Computed values

At the r2SCAN level, the point defect N_i in beta-trisilicon tetranitride (total magnetic moment 0 μB for q = -1 and 1 μB for q = -2, metastable configuration at q = -1) (remark: one charge is never the lowest (negative U); such values missed their lab check) shows a Franck–Condon relaxation energy in charge state -1 after a vertical transition from charge state -2 of 1.91 eV, an electron–phonon coupling strength (Huang–Rhys factor) in charge state -1, from the geometry of charge state -2 of 26, an effective vibrational quantum ħΩ at charge -1 along the generalized coordinate Q between charge states -1 and -2 of 69 meV, an effective vibrational quantum ħΩ at charge -2 along the generalized coordinate Q between charge states -1 and -2 of 71 meV and a free-to-bound emission linewidth at 0 K (hole capture in charge state -2) of 0.67 eV.
At the r2SCAN level, the point defect Ti_Hf in hafnium(IV) oxide (space group Pca2_1, #29) (total magnetic moment 1 μB for q = -1 and 2 μB for q = -2) (remark: such values missed their lab check) shows a Franck–Condon relaxation energy in charge state -1 after a vertical transition from charge state -2 of 0.80 eV, an electron–phonon coupling strength (Huang–Rhys factor) in charge state -1, from the geometry of charge state -2 of 14, an effective vibrational quantum ħΩ at charge -1 along the generalized coordinate Q between charge states -1 and -2 of 50 meV, a Franck–Condon relaxation energy in charge state -2 after a vertical transition from charge state -1 of 0.68 eV, an electron–phonon coupling strength (Huang–Rhys factor) in charge state -2, from the geometry of charge state -1 of 12 and an effective vibrational quantum ħΩ at charge -2 along the generalized coordinate Q between charge states -1 and -2 of 45 meV.
At the r2SCAN level, Au on Si's site in α-quartz SiO2 (space group P3221) (net spin 1 μB at charge 0 and 0 μB at charge -1) (remark: such values missed their lab check) shows a Franck–Condon relaxation energy in charge state 0 after a vertical transition from charge state -1 of 0.77 eV, an electron–phonon coupling strength (Huang–Rhys factor) in charge state 0, from the geometry of charge state -1 of 19, an effective vibrational quantum ħΩ at charge 0 along the generalized coordinate Q between charge states 0 and -1 of 27 meV, a Franck–Condon relaxation energy in charge state -1 after a vertical transition from charge state 0 of 0.91 eV, an electron–phonon coupling strength (Huang–Rhys factor) in charge state -1, from the geometry of charge state 0 of 22 and an effective vibrational quantum ħΩ at charge -1 along the generalized coordinate Q between charge states 0 and -1 of 30 meV.
At the HSE06 level, the point defect O_i in gallium mononitride (total magnetic moment 1 μB for q = -1 and 0 μB for q = -2, metastable configuration at q = -2) (remark: one charge is never the lowest (negative U); such values missed their lab check) shows a Franck–Condon relaxation energy in charge state -1 after a vertical transition from charge state -2 of 1.16 eV, an electron–phonon coupling strength (Huang–Rhys factor) in charge state -1, from the geometry of charge state -2 of 30, an effective vibrational quantum ħΩ at charge -1 along the generalized coordinate Q between charge states -1 and -2 of 36 meV, a Franck–Condon relaxation energy in charge state -2 after a vertical transition from charge state -1 of 1.40 eV, an electron–phonon coupling strength (Huang–Rhys factor) in charge state -2, from the geometry of charge state -1 of 35 and an effective vibrational quantum ħΩ at charge -2 along the generalized coordinate Q between charge states -1 and -2 of 38 meV.
According to r2SCAN, the point defect Ag_i in 4H-carborundum (space group P6_3mc, #186) (total magnetic moment 1 μB for q = +2 and 0 μB for q = +1, metastable configuration at q = +1) (remark: such values missed their lab check) has a Franck–Condon relaxation energy in charge state +2 after a vertical transition from charge state +1 of 0.26 eV, an electron–phonon coupling strength (Huang–Rhys factor) in charge state +2, from the geometry of charge state +1 of 4.0, an effective vibrational quantum ħΩ at charge +2 along the generalized coordinate Q between charge states +2 and +1 of 54 meV, a Franck–Condon relaxation energy in charge state +1 after a vertical transition from charge state +2 of 0.27 eV, an electron–phonon coupling strength (Huang–Rhys factor) in charge state +1, from the geometry of charge state +2 of 4.0 and an effective vibrational quantum ħΩ at charge +1 along the generalized coordinate Q between charge states +2 and +1 of 55 meV.
At the DD-r2SCAN level, the Se_Si-H_i complex in elemental silicon (total magnetic moment 0 μB for q = +1 and 1 μB for q = 0) (remark: depends on the cell's size; such values missed their lab check) shows a Franck–Condon relaxation energy in charge state +1 after a vertical transition from charge state 0 of 0.04 eV, an electron–phonon coupling strength (Huang–Rhys factor) in charge state +1, from the geometry of charge state 0 of 1.5, an effective vibrational quantum ħΩ at charge +1 along the generalized coordinate Q between charge states +1 and 0 of 24 meV, a Franck–Condon relaxation energy in charge state 0 after a vertical transition from charge state +1 of 0.03 eV, an electron–phonon coupling strength (Huang–Rhys factor) in charge state 0, from the geometry of charge state +1 of 1.4 and an effective vibrational quantum ħΩ at charge 0 along the generalized coordinate Q between charge states +1 and 0 of 22 meV.
According to r2SCAN, Ir on Ga's site in InGaZnO4 (space group P2/m) (with its cations ordered, net spin 1 μB at charge +3 and 0 μB at charge +2) (remark: one charge would lose its carrier to a band; from an extrapolated curve; such values missed their lab check) has a Franck–Condon relaxation energy in charge state +3 after a vertical transition from charge state +2 of 0.56 eV and an electron–phonon coupling strength (Huang–Rhys factor) in charge state +3, from the geometry of charge state +2 of 16.
At the HSE06 level, the point defect Au_i in α-aluminum(III) oxide (total magnetic moment 0 μB for q = +3 and 1 μB for q = +2, metastable configuration at q = +2) (remark: the same atoms are lower as another defect; such values missed their lab check) shows a Franck–Condon relaxation energy in charge state +3 after a vertical transition from charge state +2 of 1.12 eV, an electron–phonon coupling strength (Huang–Rhys factor) in charge state +3, from the geometry of charge state +2 of 24, an effective vibrational quantum ħΩ at charge +3 along the generalized coordinate Q between charge states +3 and +2 of 36 meV, a Franck–Condon relaxation energy in charge state +2 after a vertical transition from charge state +3 of 1.27 eV, an electron–phonon coupling strength (Huang–Rhys factor) in charge state +2, from the geometry of charge state +3 of 26 and an effective vibrational quantum ħΩ at charge +2 along the generalized coordinate Q between charge states +3 and +2 of 40 meV.